Computed values

[B2GP-PLYP-D3(BJ)//ωB97X-D3(BJ)] the gas-phase dissociation Zr(OMe)4(OH2) → Zr(OMe)3(OH2) + OCH3 (remark: not checked against measurements): bond dissociation energy at 0 K = 4.94 eV
[HSE06 (partly with r2SCAN force constants) + T-matrix and Boltzmann transport] zinc-blende BP (F-43m), O on P's site, charge +1, no free-carrier scattering, 1e20 defects/cm³ (remark: the same calculation in r2SCAN missed its lab check on dopants that give free carriers): reduction of the lattice thermal conductivity at 300 K = 57 %, added thermal resistivity at 300 K = 2.5 m K/kW
[ωB97X-D3(BJ)] gaseous HOCO⁻, singlet, anion of: hydroxyformyl radical: O-H bond length = 0.977 Å, shortest C-O bond length = 1.228 Å, longest C-O bond length = 1.447 Å
[LAK on r2SCAN geometries] amorphous InGaZnO4, Ga atom (bonded to 5 O; to 4 O without the defect; 2.49 Å from the defect) at interstitial H (charge -1; as a hydroxyl; nearest metals Ga at 2.2 Å, Ga at 2.5 Å, Ga at 2.7 Å, Zn at 2.8 Å and In at 3.0 Å) (remark: such values missed their lab check; a learned potential made the glass; metals trap two of the electrons, and in HSE06 such forms are almost never as stable as charge +1; includes a lasting rearrangement of the glass; the sign means little, as η is near 1): quadrupole coupling C_Q of ⁷¹Ga = 18.8 MHz
[ωB97M-V/SMD//B3LYP-D4 with no outer waters] [AuCl(OH)]⁻(aq), linear, S = 0: Wiberg bond order from Au to Cl = 0.44, Wiberg bond order from Au to hydroxide = 0.41
[r²SCAN] polar orthorhombic (Pca21) Hf0.5Zr0.5O2 with Sn on 6.25% of the cation sites, (111) film at 0% biaxial strain, one quasi-random Hf15Zr15Sn2O64 cell, single domain, axis 1 the long one and 3 along the polarization as counted from fluorite (remark: not checked against measurements): piezoelectric constant d33,f of a clamped film (along its normal) = -3.09 pm/V
[optB88-vdW//rev-vdW-DF2] reaction MoO2F2(g) + 3/2 Si2H6(g) → Mo(s) + SiF2(g) + 2 SiO(g) + 9/2 H2(g) (remark: this method missed its lab check, putting depositions too far uphill): electronic reaction energy = 1.85 eV, reaction free energy with each gas at 1 bar (200 °C) = -1.34 eV, reaction free energy with each gas at 1 bar (300 °C) = -1.95 eV, reaction free energy with each gas at 1 bar (400 °C) = -2.56 eV
[DD-PBE0 on HSE06 geometries] diamond cubic Si (#227), selenium-vacancy complex (Se(Si)–V(Si)), charge +1, spin 1/2, about Cs symmetry, nucleus: Se with 3 Si at 2.43 to 2.44 Å, part of the defect, 3.9 Å from the atom with the most spin (remark: rough, as it's sensitive to the k-mesh; the isotropic part lacks core polarization): isotropic ⁷⁷Se hyperfine coupling a = 22.0 MHz, axial ⁷⁷Se hyperfine coupling b (A∥ = a + 2b) = 0.80 MHz